Calculations on Ta2Se3S3 (Pm) with DFT-LDA (remark: doubtful: it includes the strain energy of another functional's geometry) yield an excess enthalpy over a mechanical mixture of P21/m TaSe3 and P21/m TaS3 of 12.43 meV atom⁻¹.
With r2SCAN+D3(BJ), we obtain for Ta4SeS11 (Pm) an excess enthalpy over a mechanical mixture of P21/m TaSe3 and P21/m TaS3 of -11.25 meV atom⁻¹.